{"compound": "SiCl adsorbed on the Si-terminated NiSi2(111) surface precovered with 15.6 Si atoms/nm²", "system": "surface cell area 1.15 nm²", "method": "r2SCAN+rVV10//rev-vdW-DF2", "remark": "the same calculation in rev-vdW-DF2 missed its lab check on clean surfaces; the surface itself rearranges", "formation energy (against SiH4(g), HCl(g) and H2(g)) [eV]": -0.36, "change in adsorption energy from the clean surface (positive if weaker) [eV]": 0.45}
{"compound": "Hf–O bond cleavage in Hf(OH)2F-OHf(OH)3 (a cluster model of HfO2) by H3PO4 in aqueous solution", "system": "3 extra explicit H2O, [etchant] = 1 M, incoming ligand coordinates to the metal first", "method": "r2SCAN-D4/SMD//B3LYP-D4", "remark": "this method missed its lab check; the metal has fewer neighbors than in many solids, so may react far more easily than its film; the metal may hold too few waters; ωB97M-V's barriers on metals are below measured ones; forms with a further bridge, which can be much lower, were left out", "Gibbs energy barrier at 25 °C (largest rise from the reactants or any minimum reached first) [kJ/mol]": 43.4, "log10 of the Eyring rate per bond in s⁻¹ (25 °C, 1 mol/L of etchant)": 5.2}
{"compound": "nitrogen interstitial near the heterointerface of an amorphous SiO2 film on amorphous InGaZnO4", "system": "1.8 Å into the amorphous InGaZnO4 from interface 2, bonded to 1 Ga + 2 O at charge +3, bonded to 1 In + 1 O + 1 Si + 1 Zn at charge -1", "method": "HSE06", "remark": "one site in one model", "net spin moment (charge state +1) [μB]": 2, "length of the N atom's shortest bond, to O (charge state +1) [Å]": 1.232, "intrinsic atomic orbital (IAO) charge of the N atom (charge state +1) [e]": -0.19, "largest Hirshfeld spin of one atom, on N (charge state +1) [μB]": 1.01}
{"compound": "the reaction NbI5* → NbI4* + I* on Si-terminated NbSi2(10-12) precovered with 5.2 I per nm²", "system": "1.53 nm² cell", "method": "harmonic transition-state theory on r2SCAN+rVV10//rev-vdW-DF2", "remark": "the same calculation in rev-vdW-DF2 missed its lab check on clean surfaces' barriers; any barrier to entering the layer is left out; only an estimate, as no saddle converged; may be too fast, as any rise to the separated fragments isn't counted", "log10 of the reaction probability per collision from the gas (300 °C, if the layer doesn't block it)": 0.0}
{"compound": "Ag at the Rh(111)/β-Si3N4(0001) coincidence interface", "system": "substitutional solute on the Rh sublattice at 1.1 Å from the interfacial plane, 1.56 nm² per solute, 25:3 supercell matching, rotation 30°, in-plane strain in Si3N4 of 2% and 2%", "method": "r2SCAN", "remark": "not checked against measurements; an idealized interface, with no sites tried inside the Si3N4", "segregation energy from a substitutional site in bulk Rh (negative if bound) [eV]": -0.76}
{"compound": "amorphous ternary oxide containing indium and gallium in a mole ratio of 3 to 1", "system": "metal atom (of those within 4 Å) whose 1s level changes most at an O vacancy (charge +2)", "method": "LAK ΔSCF on r2SCAN geometries", "remark": "not checked against measurements; a learned potential made the glass; some sites aren't minima in HSE06; some sites include a lasting rearrangement of the glass", "scatter (1σ) of the core-level Ga 2p binding-energy shift (over 8 sites where that is Ga) [eV]": 0.36, "scatter (1σ) of the core-level In 3d binding-energy shift (over 27 sites where that is In) [eV]": 0.26}
{"compound": "α-cristobalite SiO2(101) with 4.9 single silanols per nm²", "system": "band of the scissor of NH2 bonded to N and Ru (one mode per cell) at the reacting site after the step O-Ru(EtCp)* + N2H4 → O-Ru(NHNH2)* + EtCpH (earlier: Ru(EtCp)(dmpd) binds at O-H and loses dmpd as Hdmpd; dmpd = 2,4-dimethylpentadienyl), 1.6 nm² cell", "method": "rev-vdW-DF2", "remark": "such values missed their lab check in r2SCAN+rVV10; the product may have lower forms", "harmonic wavenumber [cm-1]": 1576}
{"compound": "amorphous oxide with a metal composition of In:Ga:Zn = 2:3:1", "system": "O atom (bonded to 4 In at 2.17 to 2.23 Å), quenched sample no. 7, free of defects", "method": "r2SCAN with semicore states", "remark": "such values missed their lab check; a learned potential made the glass", "quadrupole coupling C_Q of ¹⁷O [MHz]": 1.06}
{"compound": "free-standing fluorite (Fm-3m) CeO2(100) slab with 6 cation layers", "system": "bare slab subjected to a biaxial strain of -2%", "method": "one-shot HSE06 on r2SCAN+rVV10 orbitals and geometries", "remark": "not checked against measurements; the k-mesh can miss a band edge", "ionisation energy (mean of both faces) [eV]": 7.93}
{"compound": "O vacancy near the SiO2/Al0.25Ga0.75N interface, polar faces of Al0.25Ga0.75N", "system": "1.1 Å into the amorphous SiO2 from interface 2, the N face, (000-1), of Al0.25Ga0.75N against SiO2, total charge 0, reaction: Si-Si + H2O → Si-OH + H-Si", "method": "r2SCAN", "remark": "one path at one site in one model; the bonds that change differ from those named; an end point may not be fully relaxed; the path dips below its end; the reactants have a lower arrangement; not checked against measurements", "reaction energy (final less initial state) [eV]": 0.09}
{"compound": "amorphous Al2O3 on amorphous SiO2", "system": "O atom (bonded to 2 Si at 1.69 to 1.73 Å and 1 Al at 1.92 Å; 5.0 Å from the defect's centre; 2.6 Å into the amorphous SiO2 from the interface) at an O vacancy (charge +2; 0.5 Å into the amorphous Al2O3 from the interface) in a stack", "method": "PBEsol ΔSCF on HSE06 geometries", "remark": "atoms' shifts narrowly missed their lab check; one small model of the interface; includes a wider rearrangement of the stack", "core-level O 1s binding-energy shift (relative to the same atom without the defect) [eV]": 2.20, "initial-state part of the O 1s shift (relative to the same atom without the defect) [eV]": 2.46, "final-state (screening) part of the O 1s shift (relative to the same atom without the defect) [eV]": -0.26}
{"compound": "CpNi(allyl) + BCl3 → CpNiCl + BCl2CH2CHCH2 exchange in the gas phase", "method": "PBE0-D3(BJ)//ωB97X-D3(BJ)", "remark": "not checked against measurements", "activation enthalpy at 298 K (from separated reactants, triplet path) [kJ/mol]": 64.2}
{"compound": "MgF2(110)", "system": "ligand transfer F* + GaCl3 → Cl* + GaFCl2, which hands Cl to a top Mg atom (originally bonded to 5 F), 1.58 nm² cell", "method": "HSE06-D3(BJ)//r2SCAN+rVV10", "remark": "r2SCAN+rVV10 missed its lab check on barriers; no saddle was found; the ligand ends on another atom", "activation barrier (from the adsorbed state) [eV]": 2.42}
{"compound": "amorphous ternary oxide containing gallium and zinc in a mole ratio of 5 to 1", "system": "O atom (neighbours Ga at 1.84 Å (which has 4 O), Ga at 1.86 Å (4 O), Zn at 1.99 Å (4 O)), defect-free, melt-quenched sample 4, broadened by 1 eV, energy scale aligned to the experimental peak of ZnO", "method": "r2SCAN with a full core hole", "remark": "not checked against measurements; a learned potential made the glass", "peak cross-section of the O K-edge absorption (1st of 3 peaks) [Mb]": 1.39, "peak cross-section of the O K-edge absorption (2nd of 3 peaks) [Mb]": 0.46, "peak cross-section of the O K-edge absorption (3rd of 3 peaks) [Mb]": 0.43}
{"compound": "CH3OH* → CH2OH* + H*, Ru(0001), 1.9 chd nm⁻² precoverage", "system": "1.59 nm² cell, chd: 1,3-cyclohexadiene", "method": "r2SCAN+rVV10//rev-vdW-DF2", "remark": "the same calculation in rev-vdW-DF2 missed its lab check on clean surfaces' barriers; the clean surface's cell may differ in width", "energy of the transition state less that on the clean surface, both relative to the gas [eV]": 0.44}
{"compound": "ZrSiO4", "space_group": "I41/amd", "system": "La on Zr's site next to interstitial H, charge +2, spin 1, about C1 symmetry, nucleus: La with 8 O at 2.32 to 2.48 Å and 1 H at 2.67 Å, part of the defect, 4.73 Å from the atom with the most spin", "method": "r2SCAN on HSE06 geometries", "remark": "the defect's images may have set the spin's place", "net spin on the atom (in its Voronoi cell) [electrons]": 0.015}